Simulation summary

Compound & Theory & Remark & Reaction energy for separately adsorbed reactants and products [eV] \\
\hline
the reaction CH3C(C)O* → CH3CO* + C* on Ru(0001) & rev-vdW-DF2 & not checked against measurements & -0.09 \\
CH3(ads) → CH2(ads) + H(ads) on the Mo(111) surface & RPBE//rev-vdW-DF2 & not checked against measurements & -0.05 \\